- CuZn$_2$TeO$_6$ [Ibca, no. 73]: r2SCAN+U largest atom-resolved magnetic moment 0.71 μ_B, saturation magnetic polarisation J$_s$ 0.00 T, FM stabilisation energy against the most favourable competing order -2 meV per magnetic atom
- Y$_3$Ni$_6$Zn$_5$ [Immm, no. 71]: r2SCAN, with independent particles film extinction coefficient at 248 nm 1.94, film refractive index at 248 nm 1.35